First-principles data

compound & system & theory & remark & stable charge with the Fermi level at the VBM of β-Ga2O3 [e] & stable charge with the Fermi level at the CBM of β-Ga2O3 [e] \\
\hline
an O vacancy with added NH near the interface of amorphous SiO2 on β-Ga2O3(-201) & 1.0 Å into the β-Ga2O3 from interface 1 & HSE06 hybrid DFT & one site in one model; shallow levels aren't counted; the passivant doesn't stay bonded at the defect & 1 & 0.00 \\
O vacancy plus H close to the interface between amorphous Al$_2$O$_3$ and β-phase Ga$_2$O$_3$($\bar{2}$01) & 6.0 Å inside β-phase Ga$_2$O$_3$ from interface #1 & r2SCAN meta-GGA & one site in one model; shallow levels aren't counted; the passivant doesn't stay bonded at the defect; its depth differs with its charge & 3 & 1 \\